When the (100) surface of CuMg4Y [Cmmm] is calculated with r2SCAN meta-GGA, the work function is 3.36 eV.

When the (310) surface of CdSc2Ge2 [P4/mbm] is calculated with r2SCAN meta-GGA, the work function is 3.96 eV.

When the (001) surface of Sc5Te4Se [C2/m] is calculated with r2SCAN meta-GGA, the work function is 2.88 eV.

When the (101) surface of Ti4ScN5 [C2/m] is calculated with r2SCAN meta-GGA, the work function is 2.58 eV.